With r2SCAN+rVV10, we obtain for an inhibitor layer of pyrrole (bound by pyrrole → C4H4N* + ½ H2) on bare Cu(111) surface (1.48 nm² cell, 0.7 molecules per nm²) a fraction of surface area covered by the molecules' vdW spheres of 0.19, a largest gap diameter of 8.8 Å and an average adsorbate height above the surface (to the top atom of each molecule) of 2.6 Å.

Calculations on an O vacancy holding one H in amorphous InGaZnO4 of low density (4.75 g/cm³) (charge -1, with H bonded to In at 1.83 Å, In at 2.11 Å, and 2.63 Å from the nearest O) with r2SCAN (remark: a learned potential made the glass; this method's wavenumbers just missed their lab check) yield an ω_max of H (harmonic) of 1471 1/cm and a H Bader charge of -0.47 e.

Calculations on an O atom (bonded to 2 In and 1 Ga; 3.82 Å from the defect) at interstitial H (charge -1; as a hydroxyl; nearest metals Ga at 2.4 Å, In at 2.6 Å, Ga at 2.6 Å, In at 3.0 Å and Zn at 3.1 Å) in a-InGaZnO (In:Ga:Zn = 2:3:1) with r2SCAN (remark: such values missed their lab check; a learned potential made the glass; metals trap two of the electrons, and in HSE06 such forms are almost never as stable as charge +1) yield a nuclear quadrupole coupling constant C_Q of ¹⁷O of 4.75 MHz and an EFG tensor asymmetry of 0.36.

With transition-state theory with Eckart tunneling on PBE0-D3(BJ)//ωB97X-D3(BJ), we obtain for the gas-phase reaction HfCpCl3 + Si(NH2)(OSiH3)3 → Hf(NH2)CpCl2 + SiCl(OSiH3)3 (second reactant: a molecular model of an amino group on oxide; surface modeled: silicon oxynitride) (remark: not checked against measurements; another of the model's groups binds in the highest saddle, which may lie too low) a log10 k at 100 °C (high-pressure limit, k in cm³ molecule⁻¹ s⁻¹) of -23.8, a log10 k at 200 °C (high-pressure limit, k in cm³ molecule⁻¹ s⁻¹) of -22.9, a log10 k at 300 °C (high-pressure limit, k in cm³ molecule⁻¹ s⁻¹) of -22.2 and a log10 k at 400 °C (high-pressure limit, k in cm³ molecule⁻¹ s⁻¹) of -21.8.

Calculations on a surface Ru atom (bonded to H and 9 Ru; level with the adsorbate-free surface's top heavy atom; one of 4 alike) beside reacted SiH2I2 (split into Si (on Ru), 2 × H (on Ru) and 2 × I (on Ru)) on pristine Ru(0001) (coverage 0.99 per nm²) with RPBE ΔSCF on r2SCAN+rVV10 geometries (remark: its lab check passed, but had no case like this; other products may be lower) yield a binding energy of the Ru 3d5/2 photoemission line (zero at the Fermi level, calibrated using one measured line) of 279.67 eV and a Ru 3d5/2 CLS relative to the substrate component of -0.32 eV.

Calculations on gaseous CH3CH(CH3)NH2 (10 Pa in 100 Pa of N2) with unimolecular rate theory on CCSD(T)//PBE0-D3(BJ) (remark: the same calculation in ωB97M-V missed its lab check on main-group rates) yield a log10(k_max / s⁻¹) for total one-step unimolecular decomposition at 100 °C, with k_max an upper bound of -27.2, a log10(k_max / s⁻¹) for total one-step unimolecular decomposition at 200 °C, with k_max an upper bound of -18.3, a log10(k_max / s⁻¹) for total one-step unimolecular decomposition at 300 °C, with k_max an upper bound of -11.9, a log10(k_max / s⁻¹) for total one-step unimolecular decomposition at 400 °C, with k_max an upper bound of -7.3 and a temperature at which the upper bound on the total single-step unimolecular decomposition rate constant reaches 0.01 s⁻¹ of 565 °C.

With r2SCAN molecular dynamics, we obtain for one impact of a neutral 75 eV Ar atom on free monolayer of h-BN (incident along the normal, aimed at a point 0.1 Å from the highest B atom, on a line that passes 0.10 Å from B at the top and 1.38 Å from N at the top, slab at 0 K) (remark: not checked against measurements; one trajectory, not a mean) a number of the slab's bonds left broken (between the atoms that remain, after relaxing) of 0.00.

With B2GP-PLYP-D3(BJ)//ωB97X-D3(BJ), we obtain for the gas-phase electron-impact dissociative ionization e + Al(OAc)3 → Al(OAc)2⁺ + OAc + 2e (remark: not checked against measurements) a thermochemical reaction threshold ΔE(0 K) of 11.37 eV.

Calculations on the reaction MoOI2* → MoI2* + O* on Mo(321) with r2SCAN+rVV10//rev-vdW-DF2 (remark: the same calculation in rev-vdW-DF2 missed its lab check; a bond is so stretched that an adsorbate may be little more than its pieces; the barrier may be far too high, as the path may not begin at the reactant's lowest pose) yield an activation energy from the adsorbed reactant of 0.65 eV.

Calculations on a C atom (bonded to 3 H and C; one of 2 alike) of intact adsorbed iPrOH on Ir(111), with a quarter layer of O in fcc hollows (2×2) (coverage 0.98 per nm²) with RPBE ΔSCF on r2SCAN+rVV10 geometries (remark: not checked against measurements; the hole is probably overscreened in this small cell) yield a core-level C 1s binding-energy shift (relative to C bonded to 3 H and C in gaseous iPrOH, after adding the adsorbate-free surface's work function) of -0.27 eV.

Calculations on the reaction Hf* + CH3COOH(g) → Hf(CH3COO)* + H* (on O) at a top Hf atom (originally bonded to 5 O) on bare amorphous HfO2 surface (1.19 nm² cell) with HSE06-D3(BJ)//r2SCAN+rVV10 (remark: not checked against measurements; one patch of a glass that a learned potential made) yield a ΔE_rxn for the ligand-uptake step of -2.85 eV.

With r2SCAN, we obtain for an O atom (neighbours Zn at 1.94 Å (which has 4 O), Zn at 2.00 Å (5 O), Zn at 2.01 Å (5 O), In at 2.13 Å (5 O); 3.88 Å from the defect) at interstitial H (charge -1; as H on metal; nearest metals In at 1.7 Å, In at 2.1 Å, Zn at 2.9 Å, Ga at 3.0 Å and In at 3.1 Å) in a-InGaZnO (In:Ga:Zn = 4:2:3) (remark: not checked against measurements; a learned potential made the glass; usually not the lowest form at this charge; without the cell's charged background, about 0.2 eV higher per unit of positive charge; with the core hole its sign may differ) an initial-state oxygen 1s core-electron binding energy minus its mean value in the film without defects of -0.72 eV and an initial-state O 1s core-level shift (CLS) from the same atom's binding energy in the pristine structure of -0.79 eV.